r²SCAN+rVV10 predicts that rocksalt-structured GaN with substitutional Er at a cation fraction of 33.3% (fully relaxed, single Ga32Er16N48 SQS) has a cell volume divided by the number of cation sites of 23.03 Å3.
r²SCAN+rVV10 gives layered hexagonal (held flat) AlN with La on 8.33% of the cation sites (clamped to the wurtzite phase's (0001) plane at -2% biaxial strain, one quasi-random Al44La4N48 cell) a cell volume divided by the number of cation sites of 22.03 Å3, a c/a axial ratio of 1.682 and an average in-plane normal stress, (σ1 + σ2)/2, tension positive of -22.0 GPa.
r²SCAN+rVV10 gives wurtzite ZnO with Mg on 50% of the cation sites ((0001) film at -3% biaxial strain, one quasi-random Zn24Mg24O48 cell) a cell volume divided by the number of cation sites of 22.74 Å3, a c/a axial ratio of 1.680, an average internal parameter u of 0.3701 and an average in-plane normal stress, (σ1 + σ2)/2, tension positive of -6.9 GPa.
r²SCAN+rVV10 predicts that polar orthorhombic (Pca21) Hf0.5Zr0.5O2 with Ca on 6.25% of the cation sites and compensating vacancies on 3.12% of the O sites (stress-free, one quasi-random Hf15Zr15Ca2O62 cell, uniform polarization reversal with the polar and spacer layers swapping roles) has a saddle-point volume per cation site of 33.89 Å3 and a calculated band-gap energy (at the transition state) of 4.14 eV.
r²SCAN+rVV10 gives B-doped zinc-blende AlN (2.08% of cations replaced) (fully relaxed, single Al47BN48 SQS) a cell volume divided by the number of cation sites of 20.59 Å3.
r²SCAN+rVV10 predicts that defective monoclinic ZrO2 (P21/c) containing non-charge-compensated O vacancies, 3.12% of O sites (lattice-matched to the (111) plane of the polar phase at +2% biaxial strain, in its own lowest-energy orientation, Zr32O62 supercell) has a cell volume divided by the number of cation sites of 33.82 Å3 and an average in-plane normal stress, (σ1 + σ2)/2, tension positive of -1.7 GPa.
r²SCAN+rVV10 gives Pca2₁ Hf0.5Zr0.5O2 with 12.5% Ti on the cation sites ((001) thin film under +2% biaxial strain, one quasirandom Hf14Zr14Ti4O64 supercell) a cell volume divided by the number of cation sites of 33.99 Å3, an avg. polar displacement of anions vs. ideal fluorite lattice sites of 0.221 Å and an average in-plane normal stress, (σ1 + σ2)/2, tension positive of 6.4 GPa.
r²SCAN+rVV10 gives Pca2₁ Hf0.5Zr0.5O2 with 6.25% Si on the cation sites ((001) film, -3% biaxial strain, one Hf15Zr15Si2O64 SQS, lowest-barrier unconstrained switching path found, 32 f.u.) a saddle-point volume per cation site of 32.18 Å3 and a calculated band-gap energy (at the transition state) of 4.30 eV.